## bare monoclinic HfO2(-111), N atom (in C6H4N3; bonded to C and N, and to Hf of the surface) of reacted benzotriazole (split into C6H4N3 (on Hf) and H (on O)), coverage 0.76 per nm²
HSE06 ΔSCF on r²SCAN+rVV10 geometries results
remark: not checked against measurements; other products may be lower
core-level N 1s binding-energy shift (relative to N bonded to N and C in gaseous benzotriazole): -0.82 eV

## α-cristobalite SiO2(101) with 4.9 single silanols per nm², N atom (in C6H20N4Ta; bonded to 2 C and Ta; one of 2 alike) of the adsorbed product of the step O-Ta(NMe2)4* + NH3 → O-Ta(NH2)(NMe2)3* + HNMe2 (earlier: Ta(NMe2)5 binds at O-H and loses NMe2 as HNMe2), coverage 0.61 per nm²
HSE06 ΔSCF on r²SCAN+rVV10 geometries results
remark: not checked against measurements; the product may have lower forms
N 1s BE shift, ref. N bonded to 2 C and Ta in gaseous Ta(NMe2)5, averaged over 5 such atoms: 0.79 eV

## β-Si3N4 (space group P63/m), Mg on Si's site next to Mg on Si's site, charge -2, atom: N with 1 N at 1.58 Å, 1 Si at 1.76 Å and 2 Mg at 2.03 to 2.04 Å, 2.0 Å from the defect
HSE06 ΔSCF on r²SCAN geometries results
remark: such values missed their lab check
N 1s XPS chemical shift vs. the equivalent site in the defect-free crystal: -0.22 eV
N 1s XPS chemical shift vs. the mean of all nitrogen sites in the defect-free crystal: -0.53 eV

## GaN, complex of a Li substitutional on Ga and a N-site vacancy, charge +1, atom: N with 3 Ga at 1.88 to 1.90 Å and 1 Li at 1.93 Å, 1.9 Å from the defect
r²SCAN ΔSCF results
remark: such values missed their lab check
binding-energy shift of the N 1s photoemission peak from its position in the defect-free material: -0.71 eV
initial-state component of the nitrogen 1s XPS chemical shift, referenced to the defect-free host: -0.78 eV
ΔE_B(N 1s) due to final-state effects (vs. the pristine host): 0.07 eV

## wurtzite AlN (space group P63mc), Be on Al's site next to Si on Al's site, charge 0, atom: N with 1 Si at 1.74 Å, 2 Al at 1.91 to 1.92 Å and 1 Be at 2.01 Å, 1.7 Å from the defect
HSE06 ΔSCF on r²SCAN geometries results
remark: such values missed their lab check
binding-energy shift of the N 1s photoemission peak from its position in the defect-free material: 0.18 eV

## F/Si(100)-(2×1) (1 ML, one F per dimer atom), N atom (bonded to 2 C and Hf, and to Si of the surface) of intact adsorbed HfCp(NMe2)3, surface coverage 0.85 nm⁻²
r²SCAN ΔSCF on r²SCAN+rVV10 geometries results
remark: not checked against measurements; partly dissociated, with a bond stretched by over 18%; at best metastable, as a reacted form is lower
core-level N 1s binding-energy shift relative to N bonded to 2 C and Hf in gaseous HfCp(NMe2)3, a mean over 3 such atoms: 2.06 eV
initial-state contribution to the N 1s core-level binding-energy shift relative to N bonded to 2 C and Hf in gaseous HfCp(NMe2)3, averaged over 3 such atoms: 3.54 eV
relaxation contribution to the N 1s BE shift relative to N bonded to 2 C and Hf in the free HfCp(NMe2)3 molecule, a mean over 3 such atoms: -1.48 eV